According to r²SCAN, silver diphosphide (P21/c) has a field gradient Vzz (Ag) of -7.28 ×10²¹ V/m² and a field gradient's asymmetry (Ag) of 0.53. At the r²SCAN level, Al2Ti6C (Fm-3m) shows a field gradient Vzz (Ti) of -7.85 ×10²¹ V/m², a field gradient's asymmetry (Ti) of 0.00, a quadrupole coupling size (Ti) of 46.9 MHz, a highest NQR line (Ti) of 10.0 MHz, a field gradient Vzz (Al) of 0.00 ×10²¹ V/m² and a field gradient Vzz (C) of 0.00 ×10²¹ V/m². At the r²SCAN level, calcium zirconium sulfide (Pnma) shows a field gradient Vzz (Ca) of 2.42 ×10²¹ V/m², a field gradient's asymmetry (Ca) of 0.67, a quadrupole coupling size (Ca) of 2.38 MHz, a highest NQR line (Ca) of 0.486 MHz, a field gradient Vzz (Zr) of -4.04 ×10²¹ V/m² and a field gradient's asymmetry (Zr) of 0.33. At the r2SCAN+rVV10 level, C14H20O3S (C2) shows a field gradient Vzz (S) of -1.60 ×10²¹ V/m², a field gradient's asymmetry (S) of 0.22, a quadrupole coupling size (S) of 2.69 MHz and a highest NQR line (S) of 1.36 MHz. At the r2SCAN+U level, manganese metastannate (R-3c) shows a field gradient Vzz (O) of 7.38 ×10²¹ V/m², a field gradient's asymmetry (O) of 0.71, a quadrupole coupling size (O) of 4.57 MHz and a highest NQR line (O) of 1.27 MHz. According to r²SCAN, Mn2Rh5CuB2 (P4/mbm) has a field gradient Vzz (Mn) of -1.56 ×10²¹ V/m², a field gradient's asymmetry (Mn) of 0.54, a quadrupole coupling size (Mn) of 12.4 MHz, a highest NQR line (Mn) of 3.55 MHz, a field gradient Vzz (Cu) of -0.40 ×10²¹ V/m² and a field gradient's asymmetry (Cu) of 0.10. At the r²SCAN level, Cu6Th (Pnma) shows a field gradient Vzz (Th) of 3.81 ×10²¹ V/m², a field gradient's asymmetry (Th) of 0.72, a quadrupole coupling size (Th) of 287 MHz and a highest NQR line (Th) of 79.4 MHz. At the r2SCAN+U level, TiV3O8 (Cc) shows a field gradient Vzz (Ti) of 2.47 ×10²¹ V/m², a field gradient's asymmetry (Ti) of 0.71, a quadrupole coupling size (Ti) of 14.8 MHz and a highest NQR line (Ti) of 3.00 MHz. At the r2SCAN+U level, Mg(VO)2(PO4)2 (P21/c) shows a field gradient Vzz (Mg) of -0.95 ×10²¹ V/m², a field gradient's asymmetry (Mg) of 0.43, a quadrupole coupling size (Mg) of 4.60 MHz, a highest NQR line (Mg) of 1.33 MHz, a field gradient Vzz (V) of 6.96 ×10²¹ V/m² and a field gradient's asymmetry (V) of 0.26. According to r²SCAN, YAu7Zn5 (Imm2) has a field gradient Vzz (Y) of -1.57 ×10²¹ V/m² and a field gradient's asymmetry (Y) of 0.31. At the r²SCAN level, Ti5IrZn2 (I4/mmm) shows a field gradient Vzz (Zn) of 0.46 ×10²¹ V/m², a field gradient's asymmetry (Zn) of 0.13, a quadrupole coupling size (Zn) of 1.36 MHz and a highest NQR line (Zn) of 0.406 MHz. At the r²SCAN level, Sr8Ag (I4/mmm) shows a field gradient Vzz (Ag) of 6.68 ×10²¹ V/m² and a field gradient's asymmetry (Ag) of 0.00. According to r²SCAN, AlMg (I41/a) has a field gradient Vzz (Mg) of -0.67 ×10²¹ V/m², a field gradient's asymmetry (Mg) of 0.60, a quadrupole coupling size (Mg) of 3.20 MHz, a highest NQR line (Mg) of 0.905 MHz, a field gradient Vzz (Al) of 0.66 ×10²¹ V/m² and a field gradient's asymmetry (Al) of 0.79. According to r²SCAN, Nb2Lu2O7 (Fd-3m) has a field gradient Vzz (Lu) of -23.4 ×10²¹ V/m², a field gradient's asymmetry (Lu) of 0.13, a quadrupole coupling size (Lu) of 1972 MHz, a highest NQR line (Lu) of 422 MHz, a field gradient Vzz (Nb) of 4.22 ×10²¹ V/m² and a field gradient's asymmetry (Nb) of 0.61. According to r²SCAN, double perovskite TaScBa2O6 (Fm-3m) has a field gradient Vzz (Ba) of 0.00 ×10²¹ V/m², a field gradient Vzz (Sc) of 0.00 ×10²¹ V/m², a field gradient Vzz (Ta) of 0.00 ×10²¹ V/m², a field gradient Vzz (O) of 0.54 ×10²¹ V/m², a field gradient's asymmetry (O) of 0.00 and a quadrupole coupling size (O) of 0.333 MHz. At the r²SCAN level, RbAlTi3O8 (Cm) shows a field gradient Vzz (Rb) of 6.04 ×10²¹ V/m², a field gradient's asymmetry (Rb) of 0.24, a quadrupole coupling size (Rb) of 19.5 MHz, a highest NQR line (Rb) of 9.83 MHz, a field gradient Vzz (Al) of 0.93 ×10²¹ V/m² and a field gradient's asymmetry (Al) of 0.05. At the r2SCAN+rVV10 level, InLiK2Br6 (P21/c) shows a field gradient Vzz (K) of -0.56 ×10²¹ V/m², a field gradient's asymmetry (K) of 0.48, a quadrupole coupling size (K) of 0.816 MHz, a highest NQR line (K) of 0.423 MHz, a field gradient Vzz (Li) of 0.013 ×10²¹ V/m² and a field gradient's asymmetry (Li) of 0.71. According to r2SCAN+rVV10, Sr5RaTe6 (C2/m) has a field gradient Vzz (Ra) of 0.91 ×10²¹ V/m² and a field gradient's asymmetry (Ra) of 0.60. At the r2SCAN+U+rVV10 level, SnMn2CsBr8 (P-3) shows a field gradient Vzz (Cs) of 3.09 ×10²¹ V/m², a field gradient's asymmetry (Cs) of 0.00, a quadrupole coupling size (Cs) of 0.257 MHz, a highest NQR line (Cs) of 0.055 MHz, a field gradient Vzz (Mn) of -2.72 ×10²¹ V/m² and a field gradient's asymmetry (Mn) of 0.00. At the r²SCAN level, MnMo5 (Cmmm) shows a field gradient Vzz (Mn) of 0.07 ×10²¹ V/m², a field gradient's asymmetry (Mn) of 0.72, a quadrupole coupling size (Mn) of 0.577 MHz and a highest NQR line (Mn) of 0.160 MHz. According to r²SCAN, Ir2Ni4NbTa (Amm2) has a field gradient Vzz (Ta) of -11.0 ×10²¹ V/m², a field gradient's asymmetry (Ta) of 0.47, a quadrupole coupling size (Ta) of 843 MHz, a highest NQR line (Ta) of 177 MHz, a field gradient Vzz (Nb) of -8.84 ×10²¹ V/m² and a field gradient's asymmetry (Nb) of 0.81. According to r²SCAN, NbZrO4 (C2/m) has a field gradient Vzz (Zr) of 3.62 ×10²¹ V/m², a field gradient's asymmetry (Zr) of 0.05, a quadrupole coupling size (Zr) of 15.4 MHz, a highest NQR line (Zr) of 4.62 MHz, a field gradient Vzz (Nb) of -9.91 ×10²¹ V/m² and a field gradient's asymmetry (Nb) of 0.78. At the r²SCAN level, BaAgAl2 (R-3m) shows a field gradient Vzz (Al) of 1.37 ×10²¹ V/m², a field gradient's asymmetry (Al) of 0.00, a quadrupole coupling size (Al) of 4.87 MHz and a highest NQR line (Al) of 1.46 MHz. According to r²SCAN, NiNb4P (P4/mcc) has a field gradient Vzz (Nb) of 3.79 ×10²¹ V/m², a field gradient's asymmetry (Nb) of 0.35, a quadrupole coupling size (Nb) of 29.4 MHz, a highest NQR line (Nb) of 4.85 MHz, a field gradient Vzz (Ni) of 2.57 ×10²¹ V/m² and a field gradient's asymmetry (Ni) of 0.00. At the r²SCAN level, Au9Mn2Mg (P4/mmm) shows a field gradient Vzz (Mg) of -0.04 ×10²¹ V/m², a field gradient Vzz (Mn) of 0.07 ×10²¹ V/m², a field gradient's asymmetry (Mn) of 0.22, a quadrupole coupling size (Mn) of 0.544 MHz and a highest NQR line (Mn) of 0.162 MHz. According to r²SCAN, ScCsO2 (I-42d) has a field gradient Vzz (Cs) of 5.03 ×10²¹ V/m², a field gradient's asymmetry (Cs) of 0.00, a quadrupole coupling size (Cs) of 0.417 MHz, a highest NQR line (Cs) of 0.089 MHz, a field gradient Vzz (Sc) of 1.44 ×10²¹ V/m² and a field gradient's asymmetry (Sc) of 0.00. According to r²SCAN, Zn2AgNaF6 (C2/c) has a field gradient Vzz (Na) of -0.80 ×10²¹ V/m², a field gradient's asymmetry (Na) of 0.92, a quadrupole coupling size (Na) of 2.00 MHz, a highest NQR line (Na) of 1.13 MHz, a field gradient Vzz (Ag) of 3.61 ×10²¹ V/m² and a field gradient's asymmetry (Ag) of 0.91. According to r²SCAN, Ta4Cu3 (P6/mmm) has a field gradient Vzz (Cu) of -0.84 ×10²¹ V/m², a field gradient's asymmetry (Cu) of 0.49, a quadrupole coupling size (Cu) of 4.49 MHz and a highest NQR line (Cu) of 2.33 MHz. According to r²SCAN, Ni7HfAs2 (I4/mmm) has a field gradient Vzz (Hf) of 0.52 ×10²¹ V/m², a field gradient's asymmetry (Hf) of 0.00, a quadrupole coupling size (Hf) of 42.8 MHz, a highest NQR line (Hf) of 9.16 MHz, a field gradient Vzz (As) of 2.45 ×10²¹ V/m² and a field gradient's asymmetry (As) of 0.00. At the r²SCAN level, Sn2Ni2La (P21/m) shows a field gradient Vzz (La) of 3.99 ×10²¹ V/m², a field gradient's asymmetry (La) of 0.06, a quadrupole coupling size (La) of 19.9 MHz and a highest NQR line (La) of 4.26 MHz. At the r²SCAN level, Ba4ZnIr3O12 (R-3m) shows a field gradient Vzz (Zn) of 0.53 ×10²¹ V/m², a field gradient's asymmetry (Zn) of 0.00, a quadrupole coupling size (Zn) of 1.56 MHz and a highest NQR line (Zn) of 0.467 MHz. At the r2SCAN+U level, PbCuP2O7 (P21/c) shows a field gradient Vzz (Pb) of -10.5 ×10²¹ V/m², a field gradient's asymmetry (Pb) of 0.24, a field gradient Vzz (Cu) of -18.5 ×10²¹ V/m², a field gradient's asymmetry (Cu) of 0.06, a quadrupole coupling size (Cu) of 98.6 MHz and a highest NQR line (Cu) of 49.4 MHz.